r²SCAN+U run on Cr₂(SO₄)₃ (space group R-3) finished: hole effective mass in the ab plane = 13 m_e, hole effective mass along c = 15 m_e